First-principles data

[PBE+D3] Sb2S3 (antimony(III) sulfide), atomically thin sheet: conduction band minimum below the vacuum level = 5.04 eV